Task: estimate the EAM (force field) result for Cu in Fm-3m (+2% biaxial strain in the (001) plane, other dimensions held).
Answer: energy relative to the unstrained structure 8.125 meV per atom and half-trace of the in-plane stress tensor (compression negative) 5.254 GPa

Task: estimate the PBEsol result for ordered Ge0.625Si0.375 in Cm (uniaxial [100] strain of +3%).
Answer: energy relative to the unstrained structure 8.859 meV per atom and uniaxial tensile stress (negative in compression) 4.326 GPa

Task: estimate the PBE+D3(BJ) result for chromium trioxide in Ama2 (+1.6% equibiaxial strain in (010), other strain components zero).
Answer: energy relative to the unstrained structure 0.923 meV per atom and half-trace of the in-plane stress tensor (compression negative) 1.018 GPa

Q: What does r2SCAN+rVV10 give for Al2PSb in R3m (-1% biaxial strain in the (0001) plane)?
A: The energy relative to the unstrained structure is 2.422 meV per atom and the half-trace of the in-plane stress tensor (compression negative) is -1.574 GPa.